DFT results

We ran HSE06 + spin-orbit coupling on In0.3125Al0.6875As0.625P0.375/Ge on Ge(110) (remark: this method failed a lab check: barrier for electrons) and found that its conduction band step from In₀.₃₁₂₅Al₀.₆₈₇₅As₀.₆₂₅P₀.₃₇₅ to Ge is -0.060 eV.
We ran HSE06 + spin-orbit coupling on the In₀.₁₂₅Al₀.₈₇₅As₀.₁₈₇₅Sb₀.₈₁₂₅–Al₀.₇₅Ga₀.₂₅As₀.₀₆₂₅Sb₀.₉₃₇₅ heterointerface, pseudomorphic on GaSb(001) and found that its conduction band step from In₀.₁₂₅Al₀.₈₇₅As₀.₁₈₇₅Sb₀.₈₁₂₅ to Al₀.₇₅Ga₀.₂₅As₀.₀₆₂₅Sb₀.₉₃₇₅ is 0.046 eV, its valence band step from Al₀.₇₅Ga₀.₂₅As₀.₀₆₂₅Sb₀.₉₃₇₅ to In₀.₁₂₅Al₀.₈₇₅As₀.₁₈₇₅Sb₀.₈₁₂₅ is -0.121 eV, its calculated energy gap of In₀.₁₂₅Al₀.₈₇₅As₀.₁₈₇₅Sb₀.₈₁₂₅ is 1.486 eV and its calculated energy gap of Al₀.₇₅Ga₀.₂₅As₀.₀₆₂₅Sb₀.₉₃₇₅ is 1.411 eV.
We ran a dielectric-dependent hybrid + spin-orbit coupling on the β-Al₀.₂₅In₀.₂₅Ga₁.₅O₃–β-(InₓGa₁₋ₓ)₂O₃ (x = 0.125) heterointerface, pseudomorphic on β-Ga₂O₃(−201) and found that its conduction band step from β-Al₀.₂₅In₀.₂₅Ga₁.₅O₃ to β-In₀.₂₅Ga₁.₇₅O₃ is -0.155 eV, its calculated energy gap of β-Al₀.₂₅In₀.₂₅Ga₁.₅O₃ is 5.051 eV and its calculated energy gap of β-In₀.₂₅Ga₁.₇₅O₃ is 4.871 eV.
We ran HSE06 + spin-orbit coupling on the ZnₓCd₁₋ₓS (x = 0.375)–ZnSe heterointerface, pseudomorphic on GaAs(001) and found that its conduction band step from Zn₀.₃₇₅Cd₀.₆₂₅S to ZnSe is 0.509 eV, its valence band step from ZnSe to Zn₀.₃₇₅Cd₀.₆₂₅S is -0.621 eV, its calculated energy gap of Zn₀.₃₇₅Cd₀.₆₂₅S is 2.430 eV and its calculated energy gap of ZnSe is 2.318 eV.
When the In₀.₉₃₇₅Ga₀.₀₆₂₅As₀.₅₆₂₅P₀.₄₃₇₅–InAs₁₋ₓPₓ (x = 0.9375) heterointerface, pseudomorphic on GaSb(001) is calculated with HSE06 + spin-orbit coupling, the conduction band step from In₀.₉₃₇₅Ga₀.₀₆₂₅As₀.₅₆₂₅P₀.₄₃₇₅ to InAs₀.₀₆₂₅P₀.₉₃₇₅ is 0.237 eV, the valence band step from InAs₀.₀₆₂₅P₀.₉₃₇₅ to In₀.₉₃₇₅Ga₀.₀₆₂₅As₀.₅₆₂₅P₀.₄₃₇₅ is 0.136 eV, the calculated energy gap of In₀.₉₃₇₅Ga₀.₀₆₂₅As₀.₅₆₂₅P₀.₄₃₇₅ is 0.527 eV and the calculated energy gap of InAs₀.₀₆₂₅P₀.₉₃₇₅ is 0.901 eV.
When AlAs0.8125P0.1875/In0.4375Al0.5625As0.125P0.875 on GaAs(001) is calculated with HSE06 + spin-orbit coupling, the conduction band step from AlAs₀.₈₁₂₅P₀.₁₈₇₅ to In₀.₄₃₇₅Al₀.₅₆₂₅As₀.₁₂₅P₀.₈₇₅ is 0.084 eV, the valence band step from In₀.₄₃₇₅Al₀.₅₆₂₅As₀.₁₂₅P₀.₈₇₅ to AlAs₀.₈₁₂₅P₀.₁₈₇₅ is 0.067 eV, the calculated energy gap of AlAs₀.₈₁₂₅P₀.₁₈₇₅ is 1.959 eV and the calculated energy gap of In₀.₄₃₇₅Al₀.₅₆₂₅As₀.₁₂₅P₀.₈₇₅ is 2.110 eV.
We ran HSE06 + spin-orbit coupling on the AlAs–In₀.₂₅Ga₀.₇₅As₀.₆₈₇₅P₀.₃₁₂₅ heterointerface, pseudomorphic on GaAs(110) and found that its conduction band step from AlAs to In₀.₂₅Ga₀.₇₅As₀.₆₈₇₅P₀.₃₁₂₅ is -0.139 eV, its valence band step from In₀.₂₅Ga₀.₇₅As₀.₆₈₇₅P₀.₃₁₂₅ to AlAs is -0.507 eV, its calculated energy gap of AlAs is 1.969 eV and its calculated energy gap of In₀.₂₅Ga₀.₇₅As₀.₆₈₇₅P₀.₃₁₂₅ is 1.323 eV.
We ran HSE06 + spin-orbit coupling on the GaAs₁₋ₓPₓ (x = 0.4375)–AlAs heterointerface, pseudomorphic on AlAs₀.₃₇₅P₀.₆₂₅(001) and found that its conduction band step from GaAs₀.₅₆₂₅P₀.₄₃₇₅ to AlAs is -0.469 eV, its valence band step from AlAs to GaAs₀.₅₆₂₅P₀.₄₃₇₅ is 0.327 eV, its calculated energy gap of GaAs₀.₅₆₂₅P₀.₄₃₇₅ is 1.937 eV and its calculated energy gap of AlAs is 1.794 eV.
When In0.5625Al0.4375As0.4375P0.5625/In0.125Al0.875As on GaAs(001) is calculated with HSE06 + spin-orbit coupling, the conduction band step from In₀.₅₆₂₅Al₀.₄₃₇₅As₀.₄₃₇₅P₀.₅₆₂₅ to In₀.₁₂₅Al₀.₈₇₅As is -0.088 eV, the valence band step from In₀.₁₂₅Al₀.₈₇₅As to In₀.₅₆₂₅Al₀.₄₃₇₅As₀.₄₃₇₅P₀.₅₆₂₅ is 0.056 eV, the calculated energy gap of In₀.₅₆₂₅Al₀.₄₃₇₅As₀.₄₃₇₅P₀.₅₆₂₅ is 1.901 eV and the calculated energy gap of In₀.₁₂₅Al₀.₈₇₅As is 1.869 eV.
When the InAs₁₋ₓSbₓ (x = 0.8125)–InₓGa₁₋ₓSb (x = 0.9375) heterointerface, pseudomorphic on In₀.₈₁₂₅Al₀.₁₈₇₅Sb(001) is calculated with HSE06 + spin-orbit coupling (remark: a layer has next to no gap), the conduction band step from InAs₀.₁₈₇₅Sb₀.₈₁₂₅ to In₀.₉₃₇₅Ga₀.₀₆₂₅Sb is 0.198 eV, the valence band step from In₀.₉₃₇₅Ga₀.₀₆₂₅Sb to InAs₀.₁₈₇₅Sb₀.₈₁₂₅ is -0.086 eV, the calculated energy gap of InAs₀.₁₈₇₅Sb₀.₈₁₂₅ is -0.038 eV and the calculated energy gap of In₀.₉₃₇₅Ga₀.₀₆₂₅Sb is 0.074 eV.
We ran HSE06 + spin-orbit coupling on In0.5625Al0.4375As0.125P0.875/GaAs on GaAs(001) and found that its conduction band step from In₀.₅₆₂₅Al₀.₄₃₇₅As₀.₁₂₅P₀.₈₇₅ to GaAs is -0.263 eV, its valence band step from GaAs to In₀.₅₆₂₅Al₀.₄₃₇₅As₀.₁₂₅P₀.₈₇₅ is -0.557 eV, its calculated energy gap of In₀.₅₆₂₅Al₀.₄₃₇₅As₀.₁₂₅P₀.₈₇₅ is 2.124 eV and its calculated energy gap of GaAs is 1.304 eV.
When the In₀.₁₂₅Ga₀.₈₇₅As₀.₈₁₂₅Sb₀.₁₈₇₅–Al₀.₁₈₇₅Ga₀.₈₁₂₅As₀.₆₈₇₅Sb₀.₃₁₂₅ heterointerface, pseudomorphic on InP(001) is calculated with HSE06 + spin-orbit coupling, the conduction band step from In₀.₁₂₅Ga₀.₈₇₅As₀.₈₁₂₅Sb₀.₁₈₇₅ to Al₀.₁₈₇₅Ga₀.₈₁₂₅As₀.₆₈₇₅Sb₀.₃₁₂₅ is 0.322 eV, the valence band step from Al₀.₁₈₇₅Ga₀.₈₁₂₅As₀.₆₈₇₅Sb₀.₃₁₂₅ to In₀.₁₂₅Ga₀.₈₇₅As₀.₈₁₂₅Sb₀.₁₈₇₅ is -0.002 eV, the calculated energy gap of In₀.₁₂₅Ga₀.₈₇₅As₀.₈₁₂₅Sb₀.₁₈₇₅ is 0.585 eV and the calculated energy gap of Al₀.₁₈₇₅Ga₀.₈₁₂₅As₀.₆₈₇₅Sb₀.₃₁₂₅ is 0.905 eV.
We ran HSE06 + spin-orbit coupling on the InₓGa₁₋ₓP (x = 0.375)–InₓAl₁₋ₓP (x = 0.75) heterointerface, pseudomorphic on GaAs(001) and found that its conduction band step from In₀.₃₇₅Ga₀.₆₂₅P to In₀.₇₅Al₀.₂₅P is -0.020 eV, its valence band step from In₀.₇₅Al₀.₂₅P to In₀.₃₇₅Ga₀.₆₂₅P is 0.071 eV, its calculated energy gap of In₀.₃₇₅Ga₀.₆₂₅P is 1.951 eV and its calculated energy gap of In₀.₇₅Al₀.₂₅P is 2.002 eV.
When the AlₓGa₁₋ₓAs (x = 0.625)–GaAs heterointerface, pseudomorphic on GaAs(110) is calculated with HSE06 + spin-orbit coupling, the conduction band step from Al₀.₆₂₅Ga₀.₃₇₅As to GaAs is -0.293 eV, the valence band step from GaAs to Al₀.₆₂₅Ga₀.₃₇₅As is -0.354 eV, the calculated energy gap of Al₀.₆₂₅Ga₀.₃₇₅As is 1.952 eV and the calculated energy gap of GaAs is 1.304 eV.
When the Cd₀.₅Mg₀.₅S₀.₆₂₅Se₀.₃₇₅–InP heterointerface, pseudomorphic on InP(110) is calculated with HSE06 + spin-orbit coupling (remark: this method failed a lab check: barrier for electrons), the conduction band step from Cd₀.₅Mg₀.₅S₀.₆₂₅Se₀.₃₇₅ to InP is -0.185 eV.
We ran a dielectric-dependent hybrid + spin-orbit coupling on the LaAlO₃–YAlO₃ heterointerface, pseudomorphic on LaAlO₃(001) (remark: this method failed a lab check: barrier for electrons) and found that its conduction band step from LaAlO₃ to YAlO₃ is 1.946 eV.
We ran HSE06 + spin-orbit coupling on the AlAs₁₋ₓSbₓ (x = 0.5)–MgS₁₋ₓTeₓ (x = 0.25) heterointerface, pseudomorphic on InP(110) (remark: this method failed a lab check: barrier for electrons) and found that its conduction band step from AlAs₀.₅Sb₀.₅ to MgS₀.₇₅Te₀.₂₅ is -0.045 eV.
When the NaₓAg₁₋ₓTaO₃ (x = 0.5)–K₀.₅Ag₀.₅Ta₀.₂₅Nb₀.₇₅O₃ heterointerface, pseudomorphic on SrTiO₃(001) is calculated with a dielectric-dependent hybrid + spin-orbit coupling (remark: this method failed a lab check: barrier for electrons), the conduction band step from Na₀.₅Ag₀.₅TaO₃ to K₀.₅Ag₀.₅Ta₀.₂₅Nb₀.₇₅O₃ is -0.811 eV.
When the InAs₁₋ₓPₓ (x = 0.4375)–InAs heterointerface, pseudomorphic on InAs(001) is calculated with HSE06 + spin-orbit coupling, the conduction band step from InAs₀.₅₆₂₅P₀.₄₃₇₅ to InAs is -0.199 eV, the valence band step from InAs to InAs₀.₅₆₂₅P₀.₄₃₇₅ is -0.109 eV, the calculated energy gap of InAs₀.₅₆₂₅P₀.₄₃₇₅ is 0.607 eV and the calculated energy gap of InAs is 0.300 eV.
When Al0.6875Ga0.3125N/In0.125Ga0.875N on GaN(0001) is calculated with HSE06 + spin-orbit coupling, the conduction band step from Al₀.₆₈₇₅Ga₀.₃₁₂₅N to In₀.₁₂₅Ga₀.₈₇₅N is -1.170 eV, the calculated energy gap of Al₀.₆₈₇₅Ga₀.₃₁₂₅N is 4.447 eV and the calculated energy gap of In₀.₁₂₅Ga₀.₈₇₅N is 2.746 eV.
We ran a dielectric-dependent hybrid + spin-orbit coupling on the KₓNa₁₋ₓSbO₃ (x = 0.5)–KₓNa₁₋ₓTaO₃ (x = 0.5) heterointerface, pseudomorphic on K₀.₅Na₀.₅SbO₃(001) (remark: this method failed a lab check: barrier for electrons) and found that its conduction band step from K₀.₅Na₀.₅SbO₃ to K₀.₅Na₀.₅TaO₃ is 1.839 eV.
When the β-(AlₓGa₁₋ₓ)₂O₃ (x = 0.625)–β-AlGaO₃ heterointerface, pseudomorphic on β-Al₁.₂₅Ga₀.₇₅O₃(001) is calculated with a dielectric-dependent hybrid + spin-orbit coupling, the conduction band step from β-Al₁.₂₅Ga₀.₇₅O₃ to β-AlGaO₃ is -0.221 eV, the calculated energy gap of β-Al₁.₂₅Ga₀.₇₅O₃ is 6.701 eV and the calculated energy gap of β-AlGaO₃ is 6.410 eV.
When AlAs0.75Sb0.25/In0.4375Ga0.5625As on InP0.9375Sb0.0625(110) is calculated with HSE06 + spin-orbit coupling, the conduction band step from AlAs₀.₇₅Sb₀.₂₅ to In₀.₄₃₇₅Ga₀.₅₆₂₅As is -0.898 eV, the valence band step from In₀.₄₃₇₅Ga₀.₅₆₂₅As to AlAs₀.₇₅Sb₀.₂₅ is -0.169 eV, the calculated energy gap of AlAs₀.₇₅Sb₀.₂₅ is 1.563 eV and the calculated energy gap of In₀.₄₃₇₅Ga₀.₅₆₂₅As is 0.496 eV.
When the β-(AlₓGa₁₋ₓ)₂O₃ (x = 0.125)–β-Al₀.₅In₀.₂₅Ga₁.₂₅O₃ heterointerface, pseudomorphic on β-Ga₂O₃(010) is calculated with a dielectric-dependent hybrid + spin-orbit coupling, the conduction band step from β-Al₀.₂₅Ga₁.₇₅O₃ to β-Al₀.₅In₀.₂₅Ga₁.₂₅O₃ is 0.001 eV, the calculated energy gap of β-Al₀.₂₅Ga₁.₇₅O₃ is 5.240 eV and the calculated energy gap of β-Al₀.₅In₀.₂₅Ga₁.₂₅O₃ is 5.172 eV.